First-principles data

Fr2ZrW3O12 (space group C2, #5), antisite W on the Zr sublattice (WZr), in the growth that favours it most | r2SCAN with HSE06 band edges (remark: further charges may be stable) | E_form at the VBM (q = +2) -7.56 eV
BaGeOF4 (space group Pbcm, #57), Sb on the Ge site (SbGe), in the growth that favours it most | r2SCAN with HSE06 band edges | E_form at the VBM (q = 0) 1.53 eV
Ba4Ti3O10 (space group Fmm2, #42), native O interstitial (O_i), in the growth that favours it most | r2SCAN with HSE06 band edges | E_form at the VBM (q = +4) 1.46 eV | E_form at the VBM (q = +3) 1.24 eV | E_form at the VBM (q = +2) 1.18 eV
ferroelectric orthorhombic HfO2, Al on the Hf site (AlHf), in the growth that favours it most | r2SCAN with HSE06 band edges (remark: further charges may be stable) | E_form at the VBM (q = +1) 1.54 eV | E_form at the VBM (q = 0) 2.75 eV | E_form at the VBM (q = -1) 3.81 eV
Sc6MoO12 (space group R-3, #148), Gd on the Sc site (GdSc), in the growth that favours it most | r2SCAN with HSE06 band edges (remark: further charges may be stable) | E_form at the VBM (q = 0) 0.80 eV
hexagonal RbMgF3 (space group P63/mmc, #194), native F interstitial (F_i), in the growth that favours it most | r2SCAN with HSE06 band edges | E_form at the VBM (q = +1) 0.78 eV
ZrNBr (space group R-3m), O on N's site, in the growth that favours it most | r2SCAN+rVV10 with HSE06 band edges (remark: further charges may be stable) | E_form at the VBM (q = 0) 0.05 eV
CaAl2SiO6 (space group Cc, #9), Ca vacancy (VCa), in the growth that favours it most | r2SCAN with HSE06 band edges | E_form at the VBM (q = +1) 3.78 eV
Mg2GeO4 (space group Pnma, #62), Sb on the Ge site (SbGe), in the growth that favours it most | r2SCAN with HSE06 band edges | E_form at the VBM (q = +1) -1.36 eV | E_form at the VBM (q = 0) 2.28 eV | E_form at the VBM (q = -1) 6.65 eV
Ba4SrO5 (space group I4/m, #87), La on the Ba site (LaBa), in the growth that favours it most | r2SCAN with HSE06 band edges (remark: further charges may be stable) | E_form at the VBM (q = +1) -3.35 eV | E_form at the VBM (q = 0) 0.13 eV
2H-WS2 (space group P63/mmc), W vacancy, in the growth that favours it most | r2SCAN+rVV10 with HSE06 band edges | E_form at the VBM (q = -2) 5.42 eV | E_form at the VBM (q = -3) 7.01 eV | E_form at the VBM (q = -4) 9.06 eV
foordite SnNb2O6, native Nb interstitial (Nb_i), in the growth that favours it most | r2SCAN with HSE06 band edges | E_form at the VBM (q = +5) -5.03 eV | E_form at the VBM (q = +4) -3.34 eV | E_form at the VBM (q = +3) -1.81 eV | E_form at the VBM (q = +1) 2.12 eV